Computed values

r2SCAN meta-GGA gives Co₄MnGe₆(310) [I-42m, No. 121] a surface energy per unit area of 1.36 J/m2.
r2SCAN+rVV10 gives Mg₃TeSe₂(22-1) [Cc, No. 9] a surface energy per unit area of 0.69 J/m2.